Computed values

When interstitial H in amorphous InGaZnO4 (cooled at 3 K/ps) (mean over O sites bonded to 2 In + 2 Ga) is calculated with r2SCAN (remark: a learned potential made the glass; not checked against measurements), the energy offset from the mean O site, q = +1 is 0.36 eV.